Calculations on the Y-La pair (Y_Hf–La_Hf) in o-HfO2 [Pca21] (global-minimum configuration found for each charge state) with r²SCAN (remark: not checked against measurements) yield a defect relaxation volume for q = 0 of 20.5 Å^3, a biaxial strain coefficient of the formation energy, (001) plane, tensile strain positive, charge state q = 0 of -346 meV/% and a strain coefficient of the formation energy for uniaxial stress along [100], tension positive, charge state q = 0 of -112 meV/%.

Calculations on the Zn-Mg pair (Zn_Al–Mg_Al) in sapphire (Al2O3) (global-minimum configuration found for each charge state) with HSE (remark: not checked against measurements) yield a defect relaxation volume for q = 0 of 9.0 Å^3.

Calculations on the Y-Si pair (Y_Al–Si_Al) in 2H-AlN (global-minimum configuration found for each charge state) with r²SCAN (remark: not checked against measurements) yield a defect relaxation volume for q = 0 of 10.9 Å^3, a biaxial strain coefficient of the formation energy, (001) plane, tensile strain positive, charge state q = 0 of -227 meV/%, a strain derivative of the defect formation energy for uniaxial stress along [100] (tensile strain positive), charge state 0, minimum over defect orientations of -99 meV/% and a strain sensitivity of the defect formation energy under [100] uniaxial tensile stress, signed maximum over orientations (q = 0) of -52 meV/%.